First-principles data

With r2SCAN, we obtain for the (130) surface of sodium tellurate (Na$_2$TeO$_4$) (No. 60) a surface energy of 0.63 J/m2.